compound, case, theory, remark, wave number (harmonic) [cm-1]
clean Si(001)-2×1, "band of the symmetric B-H stretch of BH2 bonded to Si (one mode per cell) at the reacting site after the step BH3(g) → BH2* + H* (at the two atoms of one dimer (bare Si and bare Si)), 2.4 nm² cell", rev-vdW-DF2, the product may have lower forms, 2501